Simulation summary

Formula, Space group, System, Method, Remark, Result
monoclinic Re2MoS5Se, "Cm, no. 8", -, HSE06+D3(BJ), -, computed min. direct gap 1.173 eV; direction-averaged hole mass m_h (harmonic mean) 1.366 m_e
tetragonal Cu2HgSiS4, "I-42m, no. 121", -, r2SCAN+SOC, -, computed VBM–CBM gap 0.66 eV
tetragonal Sc2AlN3, "I4/mmm, no. 139", under an applied pressure of 4.5 GPa, GAM, -, computed VBM–CBM gap 0.24 eV
hexagonal KAgTe, "P-6m2, no. 187", -, PBEsol on HSE06 bands + SOC, -, "300 K electron mobility averaged over x, y and z 475.0 cm² V⁻¹ s⁻¹; basal-plane electron mobility at 300 K 627.9 cm² V⁻¹ s⁻¹; electron mobility along the c axis at 300 K 169.2 cm² V⁻¹ s⁻¹; 300 K hole mobility μ_p, avg. over crystal directions 103.7 cm² V⁻¹ s⁻¹; basal-plane hole mobility at 300 K 147.2 cm² V⁻¹ s⁻¹; μ_h (∥ c, 300 K) 16.59 cm² V⁻¹ s⁻¹"
Mg2PH, R-3m, -, vdW-DF, -, computed VBM–CBM gap 2.29 eV
triclinic KB3S5, "P1, no. 1", -2.4% axial strain in the [010] direction, PBEsol, -, volume per atom 20.1 Å3/atom
monoclinic SbS2, "C2/m, no. 12", -, SevenNet-0+D3(BJ) (machine-learned potential), without LO-TO splitting, highest optical phonon frequency at Γ 434 cm^-1
TiPtNiZn, I-4m2, -0.75% uniaxial strain along [100], r²SCAN, without LO-TO splitting, highest optical phonon frequency at Γ 280 cm^-1